First-principles data

When HfPtPdCu in I-4m2 ((001) in-plane biaxial strain of +2.4%, no out-of-plane cell relaxation) is calculated with rMS-RPBEl, the near-Fermi-level density of states (DOS, window half-width ≈ 0.2 eV) is 0.371 states/eV per atom, the mean magnitude of the group velocity on the Fermi surface is 5.529 10⁵ m/s, the strain-induced change in total energy is 20.22 meV atom⁻¹ and the direction-averaged in-plane stress σ$_{ip}$ (positive for tension) is 8.988 GPa.
When GeSn$_4$C in Cm (P = 1.5 GPa) is calculated with DFT-LDA, the near-Fermi-level density of states (DOS, window half-width ≈ 0.2 eV) is 0.140 states/eV per atom.
We ran HSE on In$_3$BN$_2$P$_2$ in P-4m2 and found that its near-Fermi-level density of states (DOS, window half-width ≈ 0.2 eV) is 0.060 states/eV per atom.
We ran r2SCAN+rVV10+SOC on Ru5GeSi4 in P4/mmm and found that its near-Fermi-level density of states (DOS, window half-width ≈ 0.2 eV) is 0.096 states/eV per atom.